DFT results

* 3C-SiC in F-43m, Ag on Si's site, net spin 2 μB at charge +1 and 3 μB at charge 0: HISS mass-weighted displacement ΔQ between the charge states (+1/0) 0.65 amu^½ Å, largest displacement of an atom between the charge states (+1/0) 0.04 Å